Within HSE06@PBE, a nanosheet of ordered In0.5Ga0.5S (two layers, turned 180°, S over a hollow) is found to have a calculated direct band gap of 2.288 eV.
A nanosheet of ZrS2 (two layers, turned 180°, S over a deeper S) was studied in PBE+D3(BJ), where its calculated direct band gap equals 1.626 eV.
A nanosheet of WSSe (two layers, turned 180°, Se over S) was studied in PBE, where its calculated direct band gap equals 1.121 eV.
A sheet of WO2 (two layers, parallel, O over a hollow) was studied in PBE0@PBE, where its calculated direct band gap equals 3.121 eV.
A sheet of MoS2 (two layers, turned 180°, S over S) was studied in non-SCC DFTB+LJ (tight binding), where its calculated direct band gap equals 2.215 eV.
A nanosheet of SnSb2Te4 was studied in rVV10, where its calculated direct band gap equals 0.768 eV.
Within optB88-vdW, a sheet of GaS is found to have a calculated direct band gap of 2.742 eV.
A nanosheet of InS (two layers, turned 180°, S over a hollow) was studied in HSE06@PBE, where its calculated direct band gap equals 2.086 eV.
Within r2SCAN, a sheet of PtS2 (two layers, turned 180°, S over S) is found to have a calculated direct band gap of 1.691 eV.
Within HSE06, a nanosheet of MoSSe (two layers, turned 180°, S over Se) is found to have a calculated direct band gap of 1.604 eV.
A nanosheet of ordered InSe0.5S0.5 (two layers, turned 180°, Se over a hollow) was studied in HSE06@PBE, where its calculated direct band gap equals 1.806 eV.
A nanosheet of Bi2SeTe2 was studied in HSE06, where its calculated direct band gap equals 1.760 eV.